orthorhombic HfSnO4 [Cmmm], (001) biaxial strain, ε = -1.5% by PET-OMAD-S (machine-learned potential) => average volume per atom 12.1 Å³/atom